Simulation summary

Ca2TiGeN4 (I-4, tetragonal) (-3% biaxial strain in the (001) plane, other dimensions held) was studied in PBE, where its hole effective mass mh* harmonically averaged over directions equals 2.041 mₑ, its strain energy Es equals 26.64 meV/atom and its average in-plane normal stress (+ tensile, − compressive) equals -10.73 GPa.

In3GaPAs3 (Pm, monoclinic) (+2.4% biaxial strain in the (100) plane, other dimensions held) was studied in PBEsol, where its strain energy Es equals 11.72 meV/atom and its average in-plane normal stress (+ tensile, − compressive) equals 2.889 GPa.

NbHfSi2 (Pmmn, orthorhombic) was studied in PET-OMAD-S (machine-learned potential) (remark: without LO-TO splitting), where its highest-frequency Γ mode without LO–TO splitting equals 380 cm^-1.

WMo2ReS8 (Pmm2, orthorhombic) (-1.5% uniaxial strain along [001]) was studied in GFN1-xTB (tight binding) (remark: doubtful: the average over energy may be far from the value at the Fermi level itself, and can even change the other way), where its density of electronic states g(E) within roughly 0.4 eV on either side of the Fermi level equals 0.234 states/eV per atom.